First-principles data

the aqueous cleavage of the Si-H bond of Si-H at a corner of a ten-atom cage cut from silicon and capped with H, as on a (111) face (a cluster model of silicon) by HF with H3O⁺ (3 further explicit waters, etchant at 1 mol/L, its parts already together, direct path with no adduct) was studied in PBE0-D3(BJ)/SMD//B3LYP-D4 (remark: this method missed its lab check), where its Gibbs energy of activation at 25 °C taken as the largest increase from the reactants or any preceding minimum equals 136.9 kJ/mol and its log10 of the Eyring rate constant per bond (s⁻¹) at 25 °C and 1 M preassociated etchant equals -11.2.